DFT results

## ordered AlSb0.5As0.5 (space group P-4m2, No. 115), Al-site K, ordered phase of the alloy
r2SCAN+rVV10 results
remark: the spin is unsure
K local moment for q = -1 (PAW sphere): 0.01 μB